First-principles data

crystal & symmetry & theory & energy of mixing from BN and BAs in the F-43m structure [meV/atom] \\
\hline
cubic B4AsN3 & P-43m & GFN1-xTB (tight binding) & 572.0 \\
tetragonal B2AsN & P-4m2 & SCAN & 755.1 \\